Q: What does MACE-MPA-0 (machine-learned potential) give for TiVSi [P4/nmm] (-1% uniaxial strain along [100])?
A: The energy difference ΔE with respect to the unstrained lattice is 0.020 meV/atom and the applied uniaxial stress (σ > 0 for tension) is -0.079 GPa.

Q: What does HSE06 give for Ga2Al3BN2As4 [#8]?
A: The computed VBM–CBM gap is 0.00 eV.